## ferroelectric orthorhombic hafnium oxide, substitutional Bi on the Hf site (Bi_Hf)
r²SCAN with HSE06 band edges results
remark: further charges may be stable
emission linewidth at room temperature for electron capture by the +1 charge state: 0.69 eV

## wurtzite aluminum nitride [P63mc], N antisite on the Al site (N_Al)
DFT-HSE06 results
FWHM at room temperature of the luminescence from hole capture by a centre of charge -1: 0.76 eV